First-principles data

Q: What does r2SCAN+U give for Ca2InMoO6 [#12]?
A: The largest local spin moment inside an integration sphere is 0.53 Bohr magnetons.

Task: estimate the r2SCAN+rVV10 result for C14H10MnN6O4 [Cc].
Answer: largest local spin moment inside an integration sphere 4.22 Bohr magnetons, average spin splitting in the highest 1 eV of occupied states 0.002 eV, average spin splitting within 1 eV above the conduction band minimum 0.014 eV and total energy of the lowest non-AM ordering minus that of the lowest AM ordering 0.0 meV per magnetic atom

Task: estimate the r2SCAN+U result for NaCrTi2O6 [C2/c].
Answer: largest local spin moment inside an integration sphere 2.42 Bohr magnetons

Q: What does r2SCAN meta-GGA give for V12MnSn3 [#47]?
A: The largest local spin moment inside an integration sphere is 2.53 Bohr magnetons.

Q: What does r2SCAN+rVV10 give for NiCoTe2 [#72]?
A: The largest local spin moment inside an integration sphere is 1.81 Bohr magnetons.

Task: estimate the r2SCAN+U+rVV10 result for CuCo2Cl6 [#15].
Answer: largest local spin moment inside an integration sphere 2.58 Bohr magnetons and total energy of the lowest non-AM ordering minus that of the lowest AM ordering -4.0 meV per magnetic atom

Task: estimate the r2SCAN meta-GGA result for CaCoN [P4/mmm].
Answer: largest local spin moment inside an integration sphere 1.36 Bohr magnetons

Task: estimate the r2SCAN+U result for SrMgV(PO4)2 [#2].
Answer: largest local spin moment inside an integration sphere 2.21 Bohr magnetons